First-principles data

crystal	symmetry	system	functional	result	experiment
rhombohedral ScInTe3	R3m, rhombohedral	temperature: 300, grain: 20	r2SCAN+rVV10	largest principal value of the r2SCAN BTE lattice thermal conductivity tensor at room temperature 5.84 W m-1 K-1; r2SCAN-BTE orientationally averaged lattice thermal conductivity at room temperature in the isotopically pure limit 4.45 W m-1 K-1; four-phonon scattering rate of heat-carrying phonons normalized to their total rate at room temperature (Boltzmann equation, r2SCAN functional) 12.0 %; Λ50 at room temperature (phonon BTE, r2SCAN) 41.9 nm; κ_lat along the a axis at room temperature from the phonon Boltzmann equation in r2SCAN 5.84 W m-1 K-1; lattice thermal conductivity along the b axis at room temperature (BTE, r2SCAN) 5.84 W m-1 K-1	-
cubic CuZr2S4	Fd-3m, cubic	(1 1 1) slab	r2SCAN+rVV10	E_vac − EF 3.90 eV	-
orthorhombic nickel orthovanadate (Ni3V2O8)	Cmce, orthorhombic	(1 1 0) slab	r2SCAN	IP 7.19 eV	-
orthorhombic HgZn3Se4	Pmn2_1, orthorhombic	-	r2SCAN+rVV10	volumetric mass density 6.19 g/cm^3; ΔE vs. competing phases 15 meV atom⁻¹; cohesive energy per atom 2.74 eV atom⁻¹	-
orthorhombic Sr2Ag5Cd5	Cmmm, orthorhombic	(0 1 0) slab	r2SCAN	specific surface energy 0.73 J/m²	-
tetragonal Hg8Bi	I4/mmm, tetragonal	-	r2SCAN+rVV10	magnetization M 0.00 Bohr magnetons per atom	-
hexagonal Sm2TcAl3	P6_3/mmc, hexagonal	-	r2SCAN	λ⟨ω²⟩ (r2SCAN) 117 meV²; ω_log (r2SCAN) 14.9 meV	-
tetragonal Zr2Zn	I4/mmm, tetragonal	-	r2SCAN	second-largest principal plasma energy ħω_p as a fraction of the largest 1; flat-surface absorptance averaged over the solar spectrum 43 %; luminous transmittance in daylight (200 nm film) 0.00 %; −ε′/ε″ (555 nm) 0.00; 555 nm reflectivity 56 %; reflectance contrast between polarisations at 555 nm 1 points	-
trigonal PbBi4Te7	P-3m1, trigonal	-	HSE06	computed lowest direct bandgap 0.74 eV	band gap 0.2 eV
Sc2SbS	Pnma	-	the bands' velocities (r2SCAN, with PBEsol's spin-orbit correction)	unscreened plasma frequency ωp from the r²SCAN functional 2.24 eV	-
triclinic BiCoO(AsO4)	P-1, triclinic	-	HSE06, on the structure from r2SCAN+U	high-frequency relative permittivity 4.06	-
monoclinic Y2PtGe	P2_1/m, monoclinic	-	r2SCAN	shear modulus of elasticity 48 GPa; Young's modulus of elasticity 122 GPa	-